Computed values

DFT-PBEsol run on Ag₂BaGa₄Pd(101̄0) surface (R3̄m), 6.3 Å thick finished: WF = 3.8 eV
DFT-PBEsol run on AgCu₃In₄Te₈ (R3m) finished: volume per atom = 30 Å3/atom
hybrid DFT (HSE06) run on SrRuIrGa2 (I-4m2), (100) surface, 8.5 Å film finished: density of electronic states g(E) within roughly 0.2 eV on either side of the Fermi level = 0.377 states/eV per atom
DFT-PBEsol run on Ca2Mn2P2N (C2/m), (010) surface, 5.5 Å film finished: mean nearest-neighbour distance = 2.080 angstrom, height difference between the highest and lowest nuclei in the film = 3.773 angstrom, minimum distance between any two atoms = 1.716 angstrom
r2SCAN+rVV10 run on WSnS4 (Pmmn) finished: volume per atom = 21 Å3/atom
hybrid DFT (HSE06) run on Sc10TaGe5 (C2/m), close pair finished: density of electronic states g(E) within roughly 0.4 eV on either side of the Fermi level = 0.562 states/eV per atom
DFT (r2SCAN) run on SrZnSb2 (I4/mmm), (100) surface, 10.9 Å film finished: mean nearest-neighbour distance = 2.932 angstrom, height difference between the highest and lowest nuclei in the film = 9.225 angstrom, minimum distance between any two atoms = 2.602 angstrom
DFT (r2SCAN) run on CoPtTiW (Pmmm) finished: lattice parameter a = 3.664 angstrom, cell parameter along the b axis = 3.862 angstrom, length of lattice vector c = 3.954 angstrom
hybrid DFT (HSE06) run on CrSe₈V₃ (R3̄m), sheet, 1 monolayer (remark: doubtful) finished: WF = 5.8 eV
DFT-PBEsol run on HfGe2BiO8 (I-4m2) finished: C33 = 377.6 GPa, C44 = 71.29 GPa, Poisson's ratio (Hill) = 0.323, polycrystalline longitudinal sound velocity = 6.021 km s⁻¹, isotropic aggregate V_S = 3.081 km s⁻¹, θ_D from the mean sound velocity = 444.1 K
WC run on ordered In₀.₅Al₀.₅Se (R3m), Se_Al×, 28-atom cell, μ_i = μ_i(pure element) (remark: doubtful: it includes the strain energy of another functional's geometry) finished: formation energy E_f = 3.3 eV
DFT-PBEsol run on Ho2SbO2 (I4/mmm), (100) surface, 3.8 Å film finished: magnetic moment per atom = 1.6 μB per atom
DFT-PBEsol run on BaCo2N2, (101) film, about 8 Å thick (on the ordered crystal's own axes), with Fe for the outermost Co finished: mean nearest-neighbour distance = 1.968 angstrom, geometric thickness (center to center of the outermost atoms) = 6.042 angstrom, substituent–host nearest-neighbor distance in the film = 1.665 angstrom
hybrid DFT (HSE06) run on H₄LiNa₃Se₄ (P2) finished: isotropic aggregate V_S = 1.186 km s⁻¹, θ_D from the mean sound velocity = 138.9 K
hybrid DFT (HSE06) run on MoAs₂ (molybdenum diarsenide) (Cmc2₁) finished: density of electronic states g(E) within roughly 0.4 eV on either side of the Fermi level = 0.157 states/eV per atom
r2SCAN+D3(BJ) run on As₂Te₃ (arsenic telluride) (P1̄), P_As, 1 out of 14 finished: substitution energy E_sub = 0.4 eV
r2SCAN-L run on B₂Ca₃PdPt₆ (C2/m), V_Pt× (12-fold site), 36-atom cell, μ_i = μ_i(pure element) (remark: doubtful: it includes the strain energy of another functional's geometry) finished: formation energy E_f = 2.1 eV
DFT-PBEsol run on Nb₂Pt(101) surface (I4/mcm), 8.0 Å thick finished: theoretical energy band gap = 0.0 eV; vs experiment: bulk Nb2Pt (P42/mnm): band gap 0 eV (a metal, no gap)
HSE12 run on AgLuSn (P6̄2m) finished: density of electronic states g(E) within roughly 0.4 eV on either side of the Fermi level = 0.107 states/eV per atom
DFT (r2SCAN) run on Nb₃S₆Ti (P6₃22), P_S, 1 out of 24 finished: lattice parameter a = 5.800 angstrom, length of lattice vector c = 12.46 angstrom, doped-site bond distance d_avg, averaged over the 4 nearest neighbours = 2.473 angstrom
DFT-PBEsol run on PSiTe₂Y₄ (P2/m) finished: ΔE_f = -1.4 eV/atom
DFT (r2SCAN) run on C₈Si₅Ta₃ (Pm), Sb_Si (site 4 of 5), 1 out of 10 finished: density of electronic states g(E) within roughly 0.4 eV on either side of the Fermi level = 0.281 states/eV per atom
hybrid DFT (HSE06) run on CuRu₂Ti₃(101) surface (P4/mmm), 8.7 Å thick finished: density of electronic states g(E) within roughly 0.2 eV on either side of the Fermi level = 0.569 states/eV per atom
MS1 run on MgIrCu2 (P4/mmm), neutral O interstitial, 32-atom cell, from the pure elements (remark: doubtful: it includes the strain energy of another functional's geometry) finished: formation energy E_f = -0.2 eV
DFT-PBEsol run on AsCu₃S₄ (Pmn2₁), Ir_As, 1 out of 4 finished: substitution energy E_sub = 0.3 eV
DFT (LDA) run on GaLa₃MnS₇ (P6₃) (remark: not the ground state) finished: max. atomic spin moment m_s = 4.530 μB
hybrid DFT (HSE06) run on K2TlSbCl6 (R3), neutral K vacancy (site 1 of 2), 30-atom cell (remark: doubtful) finished: M_tot per cell = 0.500 μB, max. atomic spin moment m_s = 0.130 μB
DFT (r2SCAN) run on CdIn₄P₄Se (R3m) finished: hole effective mass m_h* harmonically averaged over directions = 0.190 m0
mBEEF run on TiNbC (R3m), neutral Ti vacancy (site 2 of 2), 24-atom cell, from the pure elements (remark: doubtful: it includes the strain energy of another functional's geometry) finished: formation energy E_f = 4.5 eV
DFT-PBEsol run on PbSe₅Sn₄(100) surface (C2/m), 6.1 Å thick (remark: doubtful: the cells may differ in a second way, such as a distortion that only some of them made, so their differences needn't come from the stated change) finished: valence band maximum below the vacuum level = 4.7 eV
r2SCAN+D3(BJ) run on SiC (silicon carbide) (C2), Ga_Si (site 2 of 3), 1 out of 15 (remark: doubtful: it includes the strain energy of another functional's geometry) finished: substitution energy E_sub = -0.6 eV
DFT-PBEsol run on Li₇O₆Ta (R3), Si_Li (site 3 of 3), doped with 3.57% silicon (remark: doubtful: two programs disagree under PBEsol) finished: max. atomic spin moment m_s = 0.316 μB